DFT results

| formula | method | remark | result |
|---|---|---|---|
| P-6m2 InSe(0001) on I41/amd CaCrO4(100) | r2SCAN+rVV10 | - | work of separation per unit area 0.268 J/m²; shortest distance across the interface 3.03 Å; potential step due to the interface dipole -0.0318 eV |
| Fm-3m Au(110) on R-3m KPrTe2(10-14) | r2SCAN+rVV10 | this method failed a lab check: work of separation | work of separation per unit area 1.06 J/m² |
| rhombohedral Al₂O₃(0001)/AlF₃(0001) interface, coincidence cell 2 | r2SCAN+rVV10 | - | work of separation per unit area 2.28 J/m²; shortest distance across the interface 1.83 Å; potential step due to the interface dipole -2.38 eV |
| Im-3m Li(100) on Fm-3m HoTe(100) | r2SCAN+rVV10 | - | work of separation per unit area 0.739 J/m²; shortest distance across the interface 2.79 Å; contact potential difference Φ(film) − Φ(substrate) -0.235 eV |
| P63/mmc Ta4AlC3(0001) on P63/mmc AuSn(10-10) | r2SCAN+rVV10 | - | work of separation per unit area 3.15 J/m²; shortest distance across the interface 2.81 Å; contact potential difference Φ(film) − Φ(substrate) 0.550 eV |
| Ti₅Si₃(101̄0)/ScNbO₄(110) interface | r2SCAN+rVV10 | this method failed a lab check: work of separation | work of separation per unit area 3.05 J/m² |
| BaHBr(001)/Ge(100) interface | r2SCAN+rVV10 | - | work of separation per unit area 0.410 J/m²; shortest distance across the interface 2.83 Å; potential step due to the interface dipole -0.549 eV |
| CdZnTe₂(001) [zincblende (100)]/BaMg₂P₂(101̄1) interface, coincidence cell 2 | r2SCAN+rVV10 | - | work of separation per unit area 0.830 J/m²; shortest distance across the interface 2.36 Å; potential step due to the interface dipole 1.29 eV |
| NiSi(001)/Mg₃P₂(110) interface | r2SCAN+rVV10 | this method failed a lab check: work of separation | work of separation per unit area 1.64 J/m² |
| YB₂(101̄1)/MgCu₂(100) interface | r2SCAN+rVV10 | - | work of separation per unit area 2.88 J/m²; shortest distance across the interface 2.14 Å; contact potential difference Φ(film) − Φ(substrate) -1.03 eV |
| F-43m CdS(110) on F-43m BeSe(110) | r2SCAN+rVV10 | - | work of separation per unit area 0.266 J/m²; shortest distance across the interface 2.14 Å; potential step due to the interface dipole -0.0566 eV |
| SrHBr(001)/K₂Pt(110) interface, coincidence cell 2 | r2SCAN+rVV10 | - | work of separation per unit area 0.276 J/m²; shortest distance across the interface 3.23 Å; potential step due to the interface dipole 0.756 eV |
| Si(110)/cubic LaAlO₃(110) interface, coincidence cell 2 | r2SCAN+rVV10 | - | work of separation per unit area 1.70 J/m²; shortest distance across the interface 1.70 Å; potential step due to the interface dipole 2.29 eV |
| Pnma LaYO3(001) on F-43m TmNiSb(110) | r2SCAN+rVV10 | - | work of separation per unit area 2.07 J/m²; shortest distance across the interface 2.07 Å; potential step due to the interface dipole -1.18 eV |
| P63/m Si3N4(11-20) on I41/a BaMoO4(101) | r2SCAN+rVV10 | - | work of separation per unit area 2.22 J/m²; shortest distance across the interface 1.63 Å; potential step due to the interface dipole 2.27 eV |
| Fm-3m Cu(111) on Pnma NiSi(001), fit 3 | r2SCAN+rVV10 | - | work of separation per unit area 3.04 J/m²; shortest distance across the interface 2.21 Å; contact potential difference Φ(film) − Φ(substrate) 0.270 eV |
| P4/nmm NdOCl(001) on Pa-3 MgSe2(100) | r2SCAN+rVV10 | - | work of separation per unit area 0.215 J/m²; shortest distance across the interface 3.16 Å; potential step due to the interface dipole 0.0157 eV |
| Tc(101̄1)/HfSi(210) interface | r2SCAN+rVV10 | - | work of separation per unit area 4.74 J/m²; shortest distance across the interface 2.42 Å; contact potential difference Φ(film) − Φ(substrate) 0.750 eV |
| TaN(101̄0) (P6̄m2)/ZnSe(110) interface | r2SCAN+rVV10 | this method failed a lab check: work of separation | work of separation per unit area 0.344 J/m² |
| SrHfO₃(001) covered by Co(0001) | r2SCAN+rVV10 | this method failed a lab check: a work of adhesion's change between two substrates | interface separation energy 1.53 J/m²; adhesion work (no more than twice the surface energy of the metal) 1.53 J/m²; Young–Dupré contact angle 114 deg |
| FeAl₃Si₂(001)/RbDyO₂(0001) interface | r2SCAN+rVV10 | this method failed a lab check: work of separation | work of separation per unit area 0.425 J/m² |
| Pnma NdBO3(011) on R-3m MgB9N(0001) | r2SCAN+rVV10 | - | work of separation per unit area 1.03 J/m²; shortest distance across the interface 2.03 Å; potential step due to the interface dipole -1.74 eV |
| P4/nmm LaOBr(001) on R-3m CuCrO2(1-102) | r2SCAN+rVV10 | - | work of separation per unit area 0.399 J/m²; shortest distance across the interface 2.83 Å; potential step due to the interface dipole -0.381 eV |
| Im-3m K(100) on Pnma Ba3GeO(010) | r2SCAN+rVV10 | this method failed a lab check: work of separation | work of separation per unit area 0.499 J/m² |
| GeSe(100)/MoSe₂(0001) interface | r2SCAN+rVV10 | - | work of separation per unit area 0.417 J/m²; shortest distance across the interface 3.41 Å; potential step due to the interface dipole -0.0283 eV |
| NbC(001) covered by Cu₃Au(111) | r2SCAN+rVV10 | - | interface separation energy 2.11 J/m²; adhesion work (no more than twice the surface energy of the metal) 2.11 J/m²; Young–Dupré contact angle 72.9 deg; interfacial distance 2.29 Å |
| PtSn₂(111)/Ti₃Al(0001) interface | r2SCAN+rVV10 | - | work of separation per unit area 2.52 J/m²; shortest distance across the interface 2.59 Å; contact potential difference Φ(film) − Φ(substrate) -0.0718 eV |
| CaHBr(001)/Cu₂ZnSnS₄(100) interface | r2SCAN+rVV10 | - | work of separation per unit area 0.187 J/m² |
| SrPd₅(101̄0)/LaGa₂(0001) interface | r2SCAN+rVV10 | - | work of separation per unit area 3.71 J/m²; shortest distance across the interface 2.53 Å; contact potential difference Φ(film) − Φ(substrate) 1.86 eV |
| Sb(0001)/K₂PtS₂(001) interface | r2SCAN+rVV10 | this method failed a lab check: work of separation | work of separation per unit area 0.349 J/m² |
| Na₂S(110)/SnO₂(110) interface, coincidence cell 3 | r2SCAN+rVV10 | - | work of separation per unit area 0.926 J/m²; shortest distance across the interface 2.29 Å; potential step due to the interface dipole -1.98 eV |
| SrGeO₃(101̄)/YCuS₂(100) interface | r2SCAN+rVV10 | - | work of separation per unit area 0.957 J/m²; shortest distance across the interface 2.15 Å; potential step due to the interface dipole -1.03 eV |